{"formula": "Al6PAs5", "sg": "Cm", "xc": "HSE06@PBE", "calculated widest gap near the Fermi level [eV]": 2.169, "calculated gap between filled and empty levels [eV]": 2.169}
{"formula": "VFeO4", "sg": "I-4m2", "case": "neutral antisite vanadium on the Fe sublattice, 24-atom cell", "xc": "HSE06", "calculated widest gap near the Fermi level [eV]": 1.744, "calculated gap between filled and empty levels [eV]": 0.530, "net spin moment of the cell [μB]": 5, "largest spin moment on one atom [μB]": 3.957, "experiment": "undoped VFeO4 (phase I, P-1): band gap = 2.1 eV"}
{"formula": "SrClBr", "sg": "P4/nmm", "xc": "HSE06", "calculated widest gap near the Fermi level [eV]": 5.420, "calculated gap between filled and empty levels [eV]": 5.420}
{"formula": "scheelite-type ZrSiO4", "case": "Pd atom occupying a Zr lattice site, 1 in 4", "xc": "HSE06", "calculated widest gap near the Fermi level [eV]": 2.834, "calculated gap between filled and empty levels [eV]": 2.576, "experiment": "undoped ZrSiO4 (body-centred tetragonal, I41/amd): band gap = 6.5 eV (approximate experimental value)"}
{"formula": "Al4Ga3P6As", "sg": "Cm", "case": "In atom occupying a Ga lattice site (site 1 of 3), 1 in 9", "xc": "LC-ωPBE", "calculated widest gap near the Fermi level [eV]": 6.493, "calculated gap between filled and empty levels [eV]": 6.493}
{"formula": "SbTeCl", "case": "neutral Sb vacancy in a sheet, 36-atom cell", "xc": "LDA", "calculated widest gap near the Fermi level [eV]": 0.969, "calculated gap between filled and empty levels [eV]": 0.102}
{"formula": "Ga2BN3", "sg": "Imm2", "case": "neutral N vacancy (next to 1 B), 30-atom cell", "xc": "sX-LDA", "calculated widest gap near the Fermi level [eV]": 2.273, "calculated gap between filled and empty levels [eV]": 0.603, "net spin moment of the cell [μB]": 1, "largest spin moment on one atom [μB]": 0.221}
{"formula": "AlIn3Zn2O8", "sg": "R-3m", "xc": "HSE06", "calculated widest gap near the Fermi level [eV]": 3.335, "calculated gap between filled and empty levels [eV]": 3.335}
{"formula": "ScOF", "sg": "Fddd", "case": "Ti atom occupying a Sc lattice site, 1 in 8", "xc": "HSE06", "calculated widest gap near the Fermi level [eV]": 3.337, "calculated gap between filled and empty levels [eV]": 2.913, "net spin moment of the cell [μB]": 1, "largest spin moment on one atom [μB]": 0.777}
{"formula": "Zn3Cd5SSe7", "sg": "R3m", "xc": "r2SCAN", "calculated widest gap near the Fermi level [eV]": 1.099, "calculated gap between filled and empty levels [eV]": 1.099}
{"formula": "Ag3NO3Se", "sg": "R3c", "case": "Au atom occupying an Ag lattice site, 1 in 12", "xc": "HSE06", "calculated widest gap near the Fermi level [eV]": 2.014, "calculated gap between filled and empty levels [eV]": 2.014}
{"formula": "VZrI6", "sg": "P-31m", "case": "neutral I vacancy, 24-atom cell", "xc": "HSE06+D3(BJ)", "remark": "not the ground state", "calculated widest gap near the Fermi level [eV]": 0.929, "calculated gap between filled and empty levels [eV]": 0.585, "net spin moment of the cell [μB]": 8, "largest spin moment on one atom [μB]": 2.692}
{"formula": "SrCaSiO4", "sg": "P21/m", "case": "Al substituting for Si, 1 in 4", "xc": "TASK", "calculated widest gap near the Fermi level [eV]": 6.423, "calculated gap between filled and empty levels [eV]": 0.626}
{"formula": "β-GaS", "case": "Hf atom occupying a Ga lattice site, 1 in 16", "xc": "vdW-DF-C09", "remark": "doubtful: the moment doesn't fit the electron count, so bands are partly filled on this k-mesh", "calculated widest gap near the Fermi level [eV]": 1.030, "calculated gap between filled and empty levels [eV]": 0.000, "experiment": "undoped GaS (P63/mmc): band gap = 2.5 eV"}
{"formula": "GaAl5N6", "sg": "Amm2", "xc": "sX-LDA", "calculated widest gap near the Fermi level [eV]": 3.746, "calculated gap between filled and empty levels [eV]": 3.746}
{"formula": "CsCl2", "sg": "I4/mmm", "case": "neutral H interstitial, 30-atom cell", "xc": "GW (G0W0@r²SCAN)", "calculated widest gap near the Fermi level [eV]": 4.836, "calculated gap between filled and empty levels [eV]": 4.836}
{"formula": "PbFrF3", "sg": "R3c", "xc": "HSE06", "calculated widest gap near the Fermi level [eV]": 4.397, "calculated gap between filled and empty levels [eV]": 4.397}
{"formula": "Cs2TeCl4Br2", "sg": "I4/mmm", "case": "neutral Br vacancy, 36-atom cell", "xc": "HISS", "calculated widest gap near the Fermi level [eV]": 1.951, "calculated gap between filled and empty levels [eV]": 1.951, "net spin moment of the cell [μB]": 1, "largest spin moment on one atom [μB]": 0.348}
{"formula": "Al2B4N5P", "sg": "P1", "case": "S substituting for N (site 2 of 3), 1 in 15", "xc": "HSE06+D3(BJ)", "calculated widest gap near the Fermi level [eV]": 1.849, "calculated gap between filled and empty levels [eV]": 0.336, "net spin moment of the cell [μB]": 1, "largest spin moment on one atom [μB]": 0.240}
{"formula": "Sn3ZrS8", "sg": "P3m1", "case": "In atom occupying a Sn lattice site (site 1 of 3), 1 in 9", "xc": "N12-SX", "calculated widest gap near the Fermi level [eV]": 1.685, "calculated gap between filled and empty levels [eV]": 0.000, "net spin moment of the cell [μB]": 1, "largest spin moment on one atom [μB]": 0.114}
{"formula": "Y2Si2O7", "sg": "P21/m", "case": "La substituting for Y, 1 in 8", "xc": "SOGGA11-X", "calculated widest gap near the Fermi level [eV]": 9.006, "calculated gap between filled and empty levels [eV]": 9.006}
{"formula": "Cd6S2Se3Te", "sg": "P3m1", "case": "Mg atom occupying a Cd lattice site (site 3 of 6), 1 in 24", "xc": "PBE0-1/3", "calculated widest gap near the Fermi level [eV]": 1.860, "calculated gap between filled and empty levels [eV]": 1.860, "net spin moment of the cell [μB]": 0.000, "largest spin moment on one atom [μB]": 0.000}
{"formula": "PbBrI", "sg": "R-3m", "case": "Te substituting for I, 1 in 8", "xc": "DD-PBE0", "calculated widest gap near the Fermi level [eV]": 1.986, "calculated gap between filled and empty levels [eV]": 0.445, "net spin moment of the cell [μB]": 1, "largest spin moment on one atom [μB]": 0.380}
{"formula": "Cd2BeO3", "sg": "Cmc21", "case": "Hg atom occupying a Cd lattice site, 1 in 16", "xc": "DD-RSH-CAM", "calculated widest gap near the Fermi level [eV]": 3.070, "calculated gap between filled and empty levels [eV]": 3.070}